Q: What does r2SCAN+U give for CoGe2O6Zn (P-1)?
A: The enthalpy of formation is -1.75 eV atom⁻¹.

Q: What does r2SCAN give for ordered Ge0.4375Si0.5625 (Pm)?
A: The Ge 4s orbital occupancy per atom is 1.3, the occupied Ge 4s band centre relative to the VBM is -9.35 eV, the Ge 4p orbital occupancy per atom is 2.8, the occupied Ge 4p band centre relative to the VBM is -3.68 eV, the Si 3p orbital occupancy per atom is 2.7 and the occupied Si 3p band centre relative to the VBM is -3.88 eV.